Calculated properties

BaHgAsF (P4/nmm) by vdW-DF-cx => calculated bandgap energy 0.00 eV
PtSn2S6 (P-3m1) by PBE+D3(BJ) => average volume per atom 20.8 A^3/atom
Ga2TeSe, sheet, -1% uniaxial strain in its plane, at right angles to a shortest lattice vector by r²SCAN (remark: doubtful) => conduction band minimum below the vacuum level 3.99 eV
PbSiC2 (P63mc) by PBE+D3 (remark: without LO-TO splitting) => highest optical phonon frequency at Γ 878 1/cm